First-principles data

Within LDA, MnCoSi (Pnma) is found to have a net magnetic moment of 0.95 μB per atom.
LaNiPt4 (Cmmm) was studied in optB88-vdW, where its formation energy equals -0.74 eV per atom.
Within SevenNet-0 (machine-learned potential), an orthorhombic MgGeN2(100) slab (Pna21) (13.7 Å thick layer) is found to have a surface energy of 1.57 J/m².
CsGeBr2Cl (Cm) was studied in LDA (remark: doubtful), where its volume equals 30.3 Å³ per atom.
Within GGA-PBE, the point defect Ge_P in ordered InAs0.25P0.75 (P-43m) (1-in-12 replacement) (remark: doubtful) is found to have a substitution energy of 1.30 eV.
Within PET-MAD-S 1.6+D3(BJ) (machine-learned potential), BiBr3 (C2/m) is found to have a formation energy of -1.04 eV per atom. Measurements on BiBr3 (P21/c) find a formation enthalpy of -276.1 kJ/mol (298 K).
A (11-20)-oriented slab of Bi (thickness of about 9 Å, with substitution of the outermost Bi by In) was studied in HSEsol (remark: doubtful: this k-mesh is coarse for a metal), where its work function equals 4.17 eV.
Within GGA-PBE, a chalcopyrite CuAlS2(110) slab (I-42d) (5.7 Å thick layer) is found to have an ionization potential of 5.70 eV.
The (11-20) surface of ScInO3 (R3c) (10.8 Å film) was studied in HSE03, where its theoretical smallest direct gap equals 3.263 eV.
Within GGA-PBEsol, the (100) surface of FeCoNi (I4mm) (3.7 Å film) is found to have a density of states within about 0.2 eV of the Fermi level of 1.201 states/eV per atom, a spin polarisation near the Fermi level of -73.86 % and a largest spin moment on one atom of 2.845 μB.
Within r2SCAN+D3(BJ)-ATM, a TiMoAl6(010) slab (C2/m) (7.6 Å thick layer) (remark: doubtful: it includes the strain energy of another functional's geometry) is found to have a surface energy of 2.21 J/m².
ordered HgS0.2Te0.8 (Imm2) was studied in GGA-PBEsol, where its theoretical band gap equals 0.00 eV.
The point defect Bi_Mn (q = 0) (next to 4 Cl and 2 S) in MnBiS2Cl (C2/m) (30-atom supercell) was studied in HSE06 (remark: doubtful: the moment doesn't fit the electron count, so bands are partly filled on this k-mesh), where its theoretical widest gap near the Fermi level equals 1.097 eV, its theoretical gap between filled and empty levels equals 0.000 eV, its net spin moment of the cell equals 25.5 μB and its largest spin moment on one atom equals 4.526 μB.
A two-dimensional crystal of BiSbTe3 (P2/m) (1L nanosheet) was studied in PBE+D3(BJ), where its formation energy equals -0.08 eV per atom.
The point defect v_Sn (q = 0) in Ag6ZnSn (Pmm2) (32-atom supercell) was studied in GGA-PBEsol, where its mean outward shift of the defect site's first shell of neighbours equals -0.056 Å and its largest shift of a host atom equals 0.071 Å.
Within PET-MAD-S 1.6 (machine-learned potential), HfSnC2 (Cm) is found to have a bulk modulus of 147 GPa.